DFT results

Ga3TeSe2 [Cm] (-1% biaxial strain in the (001) plane) was studied in PET-OMAD-S+D3(BJ) (machine-learned potential) (remark: without LO-TO splitting), where its maximum zone-center phonon frequency (no LO-TO splitting) equals 302 cm⁻¹.

rhombohedral Cd₄STe₃ [R3m] was studied in GGA-PBEsol (remark: without LO-TO splitting), where its maximum zone-center phonon frequency (no LO-TO splitting) equals 264 cm⁻¹.

Within GGA-PBEsol, trigonal La₂AuCuGe₂ [P3m1] (remark: without LO-TO splitting) is found to have a maximum zone-center phonon frequency (no LO-TO splitting) of 204 cm⁻¹.

Within GGA-PBEsol, hexagonal Sc₃RuGa₂Al₃ [P6̄2m] (remark: without LO-TO splitting) is found to have a maximum zone-center phonon frequency (no LO-TO splitting) of 381 cm⁻¹.

tetragonal CoAuP [P4/nmm] was studied in N12 (remark: doubtful: it relaxed to a cell whose proportions differ from the given one's by over 8%; without LO-TO splitting), where its maximum zone-center phonon frequency (no LO-TO splitting) equals 387 cm⁻¹.

tetragonal In₂Al₃As₅ [I4̄m2] (at 4 GPa) was studied in PET-MAD-S 1.6 (machine-learned potential) (remark: without LO-TO splitting), where its maximum zone-center phonon frequency (no LO-TO splitting) equals 398 cm⁻¹.

Within GGA-PBEsol, B5P2As2Sb [R3m] (remark: without LO-TO splitting) is found to have a maximum zone-center phonon frequency (no LO-TO splitting) of 766 cm⁻¹.

Within r²SCAN, orthorhombic ZnGaNO [Pca2₁] (remark: without LO-TO splitting) is found to have a maximum zone-center phonon frequency (no LO-TO splitting) of 709 cm⁻¹.

InB4N3As2 [R3m] was studied in r²SCAN (remark: without LO-TO splitting), where its maximum zone-center phonon frequency (no LO-TO splitting) equals 1128 cm⁻¹.

rhombohedral double perovskite Ba₂BiSbO₆ (at 2 GPa) was studied in GGA-PBEsol (remark: without LO-TO splitting), where its maximum zone-center phonon frequency (no LO-TO splitting) equals 671 cm⁻¹.

Within MACE-MPA-0 (machine-learned potential), Ti4GaSnN2 [P-6m2] (remark: without LO-TO splitting) is found to have a maximum zone-center phonon frequency (no LO-TO splitting) of 490 cm⁻¹.

Within r²SCAN, rhombohedral Ta₄W [R3̄m] (on the lattice of V4W) (remark: without LO-TO splitting) is found to have a maximum zone-center phonon frequency (no LO-TO splitting) of 252 cm⁻¹.